Indium incorporated on the zinc sublattice (In_{Zn}) in Zn3N2 in Ia-3, cubic (1-in-24 replacement) was studied in N12, where its computed energy gap between occupied and unoccupied states equals 0.000 eV.

The (101) surface of Hf4CuGa in P4/mcc, tetragonal (6.1-Å-thick slab) was studied in DFT (r2SCAN), where its near-Fermi-level density of states (DOS, window half-width ≈ 0.2 eV) equals 1.020 states/eV per atom.

Within DFT (PBEsol), ScTi7Ni4 in Cm, monoclinic (small pair separation) is found to have a near-Fermi-level density of states (DOS, window half-width ≈ 0.4 eV) of 1.380 states/eV per atom and a pair binding energy (negative = bound) of -0.417 eV.

Nickel incorporated on the aluminum sublattice (Ni_{Al}) (site 1 of 2) in SrAl4O7 in C2/c, monoclinic (1-in-8 replacement) was studied in hybrid DFT (HSE06), where its computed largest eigenvalue gap in the neighborhood of the Fermi level equals 2.888 eV, its computed energy gap between occupied and unoccupied states equals 2.888 eV, its total magnetic moment per cell equals 3 Bohr magnetons and its highest spin moment of any atom equals 2.088 Bohr magnetons. In experiments on SrAl4O7 (C2/c), the optical gap is 5.11 eV (powder, doped with 15% Dy3+, combustion synthesis, UV absorption).

RbMgIrCl6 in P312, trigonal was studied in hybrid DFT (HSE06) (remark: doubtful), where its average electron effective mass equals 4.60 m_e.

Cobalt incorporated on the palladium sublattice (Co_{Pd}) (site 1 of 5) in MgHf3Pd12 in P4/mmm, tetragonal (1-in-24 replacement) was studied in DFT (r2SCAN), where its a-axis lattice constant equals 3.981 Å, its length of lattice vector c equals 15.68 Å, its average nearest-neighbor distance at the 12-coordinate dopant site equals 2.770 Å and its change in average atomic volume equals -0.766 %.

Within DFT (PBEsol), the (100) surface of LaCuIn3 in I4mm, tetragonal (4.5-Å-thick slab) (remark: doubtful) is found to have a near-Fermi-level density of states (DOS, window half-width ≈ 0.2 eV) of 0.668 states/eV per atom.

Hf2ZrNi4Si4 in Immm, orthorhombic was studied in DFT (PBEsol), where its elastic-constant Debye temperature TD equals 511.3 K.

CaV3O8 in C2/m, monoclinic was studied in PET-OMat-S (machine-learned potential) (remark: without LO-TO splitting), where its maximum zone-center phonon frequency (no LO-TO splitting) equals 939 1/cm.

Hf4S5Se3 in P3m1 was studied in rVV10, where its computed largest eigenvalue gap in the neighborhood of the Fermi level equals 0.643 eV and its computed energy gap between occupied and unoccupied states equals 0.643 eV.

Al substituting for Cd in Cu2CdO4 in I41/a (1 in 4) was studied in OFR2 (remark: doubtful: it includes the strain energy of another functional's geometry), where its substitution energy E_sub equals -3.1 eV.

Within hybrid DFT (HSE06), the (001) surface of Pd8AuIn2 in Immm (6.0 Å film) is found to have a computed bandgap of 0.0 eV.

Arsenic incorporated on the lithium sublattice (As_{Li}) in LiNbO3-type LiTaO3 (1-in-8 replacement) was studied in WC (remark: doubtful: it includes the strain energy of another functional's geometry), where its substitution energy E_sub equals 5.9 eV.

Within DFT (PBEsol), In6Al7 in R-3m, rhombohedral is found to have an enthalpy of formation of 0.1 eV atom⁻¹.

A neutral missing hafnium atom (v_{Hf}) in HfWN in P3m1, trigonal (relative to the pure elements, supercell of 27 atoms) was studied in SevenNet-l3i5 (machine-learned potential), where its formation energy E_f equals 2.4 eV.

TaPd9InGa in I4/mmm was studied in MACE-MPA-0 (machine-learned potential), where its enthalpy of formation equals -0.5 eV atom⁻¹.

Within DFT (r2SCAN), La4MnOSe6 in P6_3mc, hexagonal is found to have a computed largest eigenvalue gap in the neighborhood of the Fermi level of 1.719 eV and a computed energy gap between occupied and unoccupied states of 1.719 eV.

Within GAM, the (11-20) surface of Y2PTe in R-3m, rhombohedral (4.1-Å-thick slab) (remark: doubtful) is found to have a near-Fermi-level density of states (DOS, window half-width ≈ 0.2 eV) of 0.897 states/eV per atom.

NbIr8 in I4/mmm was studied in DFT (PBEsol), where its enthalpy of formation equals -0.2 eV atom⁻¹.

Within BEEF-vdW, the (100) surface of Pt7Ni4 in P-1, triclinic (9.1-Å-thick slab) is found to have a magnetization M of 0.5 μB per atom.

ZrTiSi in P31m, trigonal was studied in HSE12s, where its near-Fermi-level density of states (DOS, window half-width ≈ 0.4 eV) equals 0.502 states/eV per atom.

ordered CdIn1.5Al0.5O4 in R-3m, rhombohedral was studied in r²SCAN+rVV10, where its computed largest eigenvalue gap in the neighborhood of the Fermi level equals 1.726 eV and its computed energy gap between occupied and unoccupied states equals 1.726 eV.

Within hybrid DFT (HSE06), gallium incorporated on the copper sublattice (Ga_{Cu}) in stannite Cu2HgSiTe4 in I-42m, tetragonal (1-in-8 replacement) (remark: doubtful: it includes the strain energy of another functional's geometry) is found to have a substitution energy E_sub of 1.8 eV.

Within PET-OMat-S (machine-learned potential), Hf2BN in P21/m is found to have a V/N of 12 Å³/atom.